Calculated properties

Bi1 Cu1 Sn2 (P21/m, No. 11)
functional: PET-OMat-S (machine-learned potential)
remark: doubtful
lowest optical phonon at the zone centre (negative if imaginary): 30.84 cm⁻¹

Fe5Mn6Ge (Immm)
functional: PET-OMat-S (machine-learned potential)
shear modulus (Hill average): 81.14 GPa
Young's modulus (Hill average): 196.8 GPa
Poisson's ratio (Hill average): 0.213
longitudinal speed of sound in a polycrystal: 5.200 km/s
transverse speed of sound in a polycrystal: 3.140 km/s
elastic Debye temperature: 458.4 K